- [Pd(OH)5(H2O)]⁻(aq), singlet state, octahedral geometry: ωB97M-V/SMD//B3LYP-D4 with no outer waters lowest Wiberg index between palladium and a hydroxo ligand 0.43, Pd–OH Wiberg bond order (highest value) 0.59, Wiberg bond index between palladium and the aqua ligand 0.21